Computed values

| compound | symmetry | method | remark | formation energy [eV per atom] |
|---|---|---|---|---|
| HfAgSi2 | P4/nmm | DFT-HSE06 | - | -0.28 |
| Y$_{12}$InSn$_{3}$ | P4/mmm, tetragonal | optB88-vdW | doubtful: it includes the strain energy of another functional's geometry | -0.40 |
| AlGaS$_{3}$ | Pmm2, orthorhombic | DFT-r2SCAN | - | -1.05 |
| C$_{4}$H$_{8}$N$_{2}$S$_{4}$ | C2/m, monoclinic | r2SCAN+D3(BJ) | - | -0.05 |
| CdAl2B6 | P6/mmm | AM05 | - | 0.20 |
| ScHfZr6 | P-6m2 | RPA@r2SCAN | - | -0.01 |
| GeSSe | P2, monoclinic | RPA@r2SCAN | - | -0.37 |
| orthorhombic HfGeW₂Si₂ | Amm2 | DFT-r2SCAN | - | 0.10 |